Computed values

formula & space group & system & theory & remark & net spin moment [μB/atom] \\
\hline
Pt3Ni4 & Immm & spins alternating (010) planes & PBEsol & - & 0.00 \\
perovskite FeTiO3 & - & - & TPSS & not the ground state & 0.80 \\
tetragonal intermetallic Cr13CoIr2 & P4/mmm, tetragonal & lattice fixed to that of Fe13CoIr2 & r2SCAN & doubtful & 0.55 \\
monoclinic Mo4ReS9Te & Cm, monoclinic & -2.4% (001) biaxial strain, out-of-plane dimension fixed & rVV10 & - & 0.00 \\
tetragonal intermetallic Ta2MnPd9 & I4/mmm, tetragonal & under uniaxial strain of +2.4% in the [100] direction, other dimensions fixed & HSE06 & not the ground state & 0.43 \\
monoclinic intermetallic Co2Pt2NiAl & C2/m, monoclinic & parallel magnetic moments & PBEsol+SOC & - & 0.60 \\
rock-salt USb & - & - & r²SCAN-L & - & 1.44 \\
cubic intermetallic MnCuCoAl & F-43m, cubic & - & HSE06 & - & 1.47 \\
Ni2AgCu5 & C2/m & +3% uniaxial strain along [001] & PBEsol & - & 0.00 \\
InMnAu2 & Fm-3m & - & r2SCAN & - & 1.06 \\
Sc2Ru3Co & R-3m & +2% uniaxial strain along [0001], other dimensions held & WC & - & 0.08 \\
tetragonal SrCaFeGeO6 & P42/mmc, tetragonal & - & PBEsol+SOC & - & 0.38 \\